Computed values

## two-step Ir-on-Ir(111) thermal ALD (first Ir(MeCp)(1,3-cyclohexadiene), then H₂O), doses: 10 Pa for 2 s then 100 Pa for 10 s, with 5 s purges, chd: 1,3-cyclohexadiene
a mean-field microkinetic model on r2SCAN+rVV10//rev-vdW-DF2 (worse than guessing on published processes) results
remark: this model missed its lab check; the model has no sink for the precursor's carbon, so any that stays limits growth
ALD window start temperature (temperature scan 50 to 400 °C): 325 °C

## thermal ALD of Mo on Mo(110) using CpMo(CO)3H followed by O₂ and then NH₃, doses: 10 Pa for 2 s then 100 Pa for 10 s then 100 Pa for 10 s, with 5 s purges
a mean-field microkinetic model on RPBE//rev-vdW-DF2 (worse than guessing on published processes) results
remark: this model missed its lab check; the model has no sink for the precursor's carbon, so any that stays limits growth; saturation is unsure, as dense layers rebuild the surface; near this end, growth that counts as self-limited may still rise with the dose
ALD window start temperature (temperature scan 50 to 400 °C): 325 °C

## thermal atomic layer deposition of Rh on the (111) face of rhodium from dicarbonyl(η5-ethylcyclopentadienyl)rhodium(I) and then H₂O, doses: 10 Pa for 2 s then 100 Pa for 10 s, with 5 s purges
a mean-field microkinetic model on rev-vdW-DF2 (worse than guessing on published processes) results
remark: this model missed its lab check; the model has no sink for the precursor's carbon, so any that stays limits growth; rests on which adsorbates are assumed to crowd each other; the precursor may go on decomposing, so the real window may end far lower; the film may be impure
ALD window start temperature (temperature scan 50 to 400 °C): 375 °C

## Ru thermal ALD process Ru(CO)₅/O₂/CH₃OH on Ru(0001), doses: 10 Pa for 2 s then 100 Pa for 10 s then 100 Pa for 10 s, with 5 s purges
a mean-field microkinetic model on rev-vdW-DF2 (worse than guessing on published processes) results
remark: this model missed its lab check; the model has no sink for the precursor's carbon, so any that stays limits growth; rests on which adsorbates are assumed to crowd each other; the precursor may go on decomposing, so the real window may end far lower; the film may be impure
ALD window start temperature (temperature scan 50 to 400 °C): 50 °C

## thermal ALD of MoSi2 on Si-terminated tetragonal MoSi2(112) from Mo(N(CH3)2)4, then Si2H6, doses: 10 Pa for 2 s then 100 Pa for 10 s, with 5 s purges
a mean-field microkinetic model on optB88-vdW//rev-vdW-DF2 (worse than guessing on published processes) results
remark: this model missed its lab check; growth from the precursor alone may be false; the model has no sink for the precursor's carbon, so any that stays limits growth; saturation is unsure, as dense layers rebuild the surface
ALD window start temperature (temperature scan 50 to 400 °C): 175 °C

## thermal ALD of RhAl on Al/Rh-terminated RhAl(110) from [RhCl(PF3)2]2, then Al(CH3)3, then H2, doses: 10 Pa for 2 s then 100 Pa for 10 s then 100 Pa for 10 s, with 5 s purges
a mean-field microkinetic model on rev-vdW-DF2 (worse than guessing on published processes) results
remark: this model missed its lab check; growth from the precursor alone may be false; the film may be impure; near this end, the cycles swing, perhaps falsely, and their mean is taken
ALD window start temperature (temperature scan 50 to 400 °C): 275 °C
ALD process window, max. temperature (50–400 °C scanned): 275 °C

## thermally activated ALD of CoSi on cobalt/silicon-terminated CoSi(100) from the diazadiene complex [Co(iPr-dad)2], followed by SiCl₄ and finally H₂, doses: 10 Pa for 2 s then 100 Pa for 10 s then 100 Pa for 10 s, with 5 s purges, iPr-dad: 1,4-diisopropyl-1,4-diazabutadiene
a mean-field microkinetic model on r2SCAN+rVV10//rev-vdW-DF2 (worse than guessing on published processes) results
remark: this model missed its lab check; growth from the precursor alone may be false; the model has no sink for the precursor's carbon, so any that stays limits growth; the slab's lower magnetic state isn't used
ALD window start temperature (temperature scan 50 to 400 °C): 275 °C

## thermal ALD of Ni2Si on Ni-terminated δ-Ni2Si(100) (axes b < a < c) from NiCp(NO), then SiHCl3, then H2, doses: 10 Pa for 2 s then 100 Pa for 10 s then 100 Pa for 10 s, with 5 s purges
a mean-field microkinetic model on rev-vdW-DF2 (worse than guessing on published processes) results
remark: this model missed its lab check; the precursor already loosens a ligand as it lands; the model has no sink for the precursor's carbon, so any that stays limits growth; some by-products' volatility is assumed; the precursor may go on decomposing, so the real window may end far lower; the film may be impure; a dose's limit may be the assumed depth at some temperatures
ALD window start temperature (temperature scan 50 to 400 °C): 150 °C

## thermal atomic layer deposition of CoSi₂ on the silicon-terminated (111) surface of CoSi₂ from Co(TMEDA)Cl₂ followed by SiH₃N(CH₃)₂, doses: 10 Pa for 2 s then 100 Pa for 10 s, with 5 s purges, tmeda: tetramethylethylenediamine
a mean-field microkinetic model on optB88-vdW//rev-vdW-DF2 (worse than guessing on published processes) results
remark: this model missed its lab check; growth from the precursor alone may be false; the precursor already loosens a ligand as it lands; the model has no sink for the precursor's carbon, so any that stays limits growth; some by-products' volatility is assumed; saturation is unsure, as dense layers rebuild the surface; a dose's limit may be the assumed depth at some temperatures
ALD window start temperature (temperature scan 50 to 400 °C): 225 °C

## TaBr₅/SiH₂Cl₂ thermal ALD of TaSi₂ (TaBr₅ dosed first) on Si-terminated TaSi₂(10-12), doses: 10 Pa for 2 s then 100 Pa for 10 s, with 5 s purges
a mean-field microkinetic model on optB88-vdW//rev-vdW-DF2 (worse than guessing on published processes) results
remark: this model missed its lab check; some by-products' volatility is assumed
ALD window start temperature (temperature scan 50 to 400 °C): 275 °C
ALD process window, max. temperature (50–400 °C scanned): 275 °C

## PtCl₂(CO)₂/SiH₄/H₂ thermal ALD process for PtSi on Si-terminated PtSi(011) (b < a < c), doses: 10 Pa for 2 s then 100 Pa for 10 s then 100 Pa for 10 s, with 5 s purges
a mean-field microkinetic model on optB88-vdW//rev-vdW-DF2 (worse than guessing on published processes) results
remark: this model missed its lab check; growth from the precursor alone may be false; the model has no sink for the precursor's carbon, so any that stays limits growth; some by-products' volatility is assumed; saturation is unsure, as dense layers rebuild the surface; a dose's limit may be the assumed depth at some temperatures
ALD window start temperature (temperature scan 50 to 400 °C): 275 °C

## AB-type thermal ALD process for NbSi₂ on Si-terminated NbSi₂(10-12) (A = Nb(N(CH₃)₂)5, B = SiH₂I₂), doses: 10 Pa for 2 s then 100 Pa for 10 s, with 5 s purges
a mean-field microkinetic model on rev-vdW-DF2 (worse than guessing on published processes) results
remark: this model missed its lab check; growth from the precursor alone may be false; the model has no sink for the precursor's carbon, so any that stays limits growth; some by-products' volatility is assumed; saturation is unsure, as dense layers rebuild the surface; rests on which adsorbates are assumed to crowd each other; the precursor may go on decomposing, so the real window may end far lower; the film may be impure
ALD window start temperature (temperature scan 50 to 400 °C): 350 °C

## NiCl₂/SiH₃CH₃ thermal ALD of NiSi₂ (NiCl₂ dosed first) on Si-terminated NiSi₂(111), doses: 10 Pa for 2 s then 100 Pa for 10 s, with 5 s purges
a mean-field microkinetic model on r2SCAN+rVV10//rev-vdW-DF2 (worse than guessing on published processes) results
remark: this model missed its lab check; growth from the precursor alone may be false; some by-products' volatility is assumed; saturation is unsure, as dense layers rebuild the surface; a dose's limit may be the assumed depth at some temperatures
ALD window start temperature (temperature scan 50 to 400 °C): 375 °C
ALD process window, max. temperature (50–400 °C scanned): 400 °C